DFT results

Crystal  Space group  System  Method  Remark  Result
zinc-blende BP  F-43m  As on P's site, neutral, 1e20 defects/cm³  PBEsol (partly with r2SCAN force constants) + T-matrix and Boltzmann transport  the same calculation in r2SCAN missed its lab check  κ_lat at 300 K with boundary scattering (L = 20 nm) 27.5 W m-1 K-1; κ_lat at 300 K with boundary scattering (L = 100 nm) 62.8 W m-1 K-1; κ_lat at 300 K with boundary scattering (L = 1000 nm) 113 W m-1 K-1
4H-silicon carbide  -  C-site Zr, off-center Zr_C at the k site of the 4H polytype, q = +1, 1 unpaired electron, 1×10²⁰ defects cm⁻³, without phonon-carrier scattering, isotropic average  r2SCAN + T-matrix and Boltzmann transport  this method missed its lab check on dopants that give free carriers; leaves out scattering by the defect's spin or reorientation  κ_lat at 300 K with the defects modeled as pure mass disorder 177 W m-1 K-1
rhombohedral ZnInGaO4 (indium gallium zinc oxide)  R3m  Zn-site Mg, ordered model, q = 0, defect density 1e20 cm⁻³, orientational average  PBEsol (partly with r2SCAN force constants) + T-matrix and Boltzmann transport  the same calculation in r2SCAN missed its lab check; the real, disordered material conducts heat much less well  κ_lat at 300 K with the defects modeled as pure mass disorder 22.2 W m-1 K-1; κ_lat at 300 K with the defect modeled as a pure force-constant perturbation 23.0 W m-1 K-1
beta-gallium oxide  -  Ga-site B, tetrahedral Ga site, neutral, B relaxed off the site, 1e20 defects/cm³, axes b < c < a  PBEsol (partly with r2SCAN force constants) + T-matrix and Boltzmann transport  the same calculation in r2SCAN missed its lab check  lattice thermal conductivity κ_lat in the [100] direction at 300 K 11.1 W m-1 K-1; lattice thermal conductivity along the b axis at 300 K 18.0 W m-1 K-1; κ_lat normal to the ab plane at 300 K 14.0 W m-1 K-1
InN (indium nitride)  -  In-site As, defects of charge +2 at 1×10²⁰ cm⁻³, no scattering by free electrons or holes, mean over crystal directions  r2SCAN + T-matrix and Boltzmann transport  this method missed its lab check on dopants that give free carriers  κ_lat at 300 K with the defects modeled as pure mass disorder 91.3 W m-1 K-1
BN  F-43m  Zr on B's site, charge +1, no free-carrier scattering, 1e20 defects/cm³  r2SCAN + T-matrix and Boltzmann transport  this method missed its lab check on dopants that give free carriers; the defect's scattering is probably a little low  κ_lat at 300 K with boundary scattering (L = 20 nm) 54.0 W m-1 K-1; κ_lat at 300 K with boundary scattering (L = 100 nm) 124 W m-1 K-1; κ_lat at 300 K with boundary scattering (L = 1000 nm) 195 W m-1 K-1
AlN (aluminum nitride)  -  Al-site La, neutral defect, directionally averaged  PBEsol (partly with r2SCAN force constants) + T-matrix and Boltzmann transport  the same calculation in r2SCAN missed its lab check; from a small supercell, whose images affect the defect strongly  lattice thermal conductivity at 300 K for a defect concentration of 1 × 10¹⁷ cm⁻³ 309 W m-1 K-1; 300 K lattice thermal conductivity at a defect density of 1E18 cm-3 290 W m-1 K-1; lattice thermal conductivity κ_l (300 K, 1e19 defects/cm³) 223 W m-1 K-1; lattice thermal conductivity κ_L (300 K, 1e20 defects/cm³) 98.9 W m-1 K-1; lattice thermal conductivity at 300 K for a defect concentration of 1 × 10²¹ cm⁻³ 25.1 W m-1 K-1
monoclinic hafnium oxide  P21/c  O-site F, 1×10²⁰ defects per cm³ of charge -1 on 3-coordinated O sites, excluding scattering by free carriers, axes a, b, c in order of increasing length  r2SCAN + T-matrix and Boltzmann transport  this method missed its lab check on dopants that give free carriers; the defect's scattering is probably a little low; the change in the bonds probably reaches beyond the atoms calculated; the host's anharmonic force constants fit less well than usual; sensitive to a small gap between the defect's levels  lattice thermal conductivity κ_lat in the [100] direction at 300 K 11.3 W m-1 K-1; lattice thermal conductivity along the b axis at 300 K 12.4 W m-1 K-1; κ_lat normal to the ab plane at 300 K 9.75 W m-1 K-1